DFT results

1. Na4TlI5 (Immm): PET-MAD-S 1.6 (machine-learned potential) atomic volume 35.4 Å3/atom
2. SrCaPt2Ga2 (P-3m1): AM05 atomic volume 21.7 Å3/atom
3. InAl3PSb3 (R3m): r2SCAN+SOC atomic volume 28.5 Å3/atom
4. Mg3PtAu2 (P4/mmm): DFT-HSE06 atomic volume 16.9 Å3/atom
5. HfSnS4 (P3m1), +1.5% uniaxial strain along [1-100]: rVV10 atomic volume 23.6 Å3/atom
6. MgCd4TeS4 (Imm2): PET-OMat-S (machine-learned potential) atomic volume 27.4 Å3/atom
7. H3OBr (R3m): DFT (LDA) (remark: doubtful: it relaxed to a cell whose proportions differ from the given one's by over 8%) atomic volume 11.8 Å3/atom
8. In3AlP4 (Pmm2): DFT-PBEsol atomic volume 24.0 Å3/atom
9. In2H2I3Br (Fmm2): MS1 atomic volume 34.3 Å3/atom
10. MgCd4S2Se3 (R3m): PET-OMAD-S+D3(BJ) (machine-learned potential) atomic volume 25.5 Å3/atom
11. SiSn (Cm), at 6 GPa: DFT (LDA) atomic volume 23.7 Å3/atom
12. Ba4HfSnO8 (Cmmm): DFT-PBEsol atomic volume 16.2 Å3/atom
13. SrCaP (P2/m): DFT (LDA) atomic volume 35.6 Å3/atom
14. Al4N2AsSb (Pmm2): DFT-HSE06 atomic volume 16.5 Å3/atom
15. Cs3SO4Br (P-43m): DFT (LDA) atomic volume 27.8 Å3/atom
16. CaMnBrCl5 (P1): rVV10 atomic volume 26.4 Å3/atom
17. cubic antiperovskite Mg3NAs, at 2.5 GPa: LAK atomic volume 14.5 Å3/atom
18. YNiRh (P-6m2): HISS atomic volume 17.9 Å3/atom
19. CrFe2Pd2 (Fmmm): DFT-PBEsol (remark: doubtful) atomic volume 12.5 Å3/atom
20. FeCo4Mn (P6/mmm), -1.2% strain applied along the [0001] axis: SevenNet-0 (machine-learned potential) atomic volume 11.0 Å3/atom
21. CaCo2BP (I4mm): optB86b-vdW atomic volume 13.2 Å3/atom
22. Ga3AlPAs3 (R3m), at 6 GPa: DFT-HSE06 atomic volume 20.8 Å3/atom
23. Al2B6N5P3 (P3m1): GFN1-xTB (tight binding) atomic volume 9.7 Å3/atom
24. YNiCuSi2 (I-4m2): DFT-r2SCAN atomic volume 15.2 Å3/atom